Computed values

## wolframite-type scandium tantalate
r²SCAN shifted to the HSE06 gap results
refractive index n_b at 589 nm: 2.08
n (λ = 589 nm, E at 37° to c): 2.13
refractive index at 589 nm for light polarized at 38° to a: 2.16

## monoclinic CeNpAsO (No. 4)
r²SCAN+rVV10 results
plasma energy ħω_p: 1.16 eV
root-mean-square Fermi velocity: 1.37 ×10⁵ m/s
resistivity–mean free path product (ρλ): 57.3 ×10⁻¹⁶ Ω m²
min. plasma freq.: 0.91 eV
highest plasma frequency ω_p in any direction: 1.36 eV
best-axis ρλ: 41.0 ×10⁻¹⁶ Ω m²

## ZrPdP (P-62m)
r²SCAN results
average Zr Bader charge: 1.63 e
average Pd Bader charge: -0.53 e
average P Bader charge: -1.10 e

## RuIr2 (Immm)
r²SCAN results
volume-normalised absorption cross-section of a small spherical particle in water over 400–700 nm: 6.4 μm²/μm³
volume-normalised absorption cross-section of a small spherical particle in water over 700–1350 nm: 2.0 μm²/μm³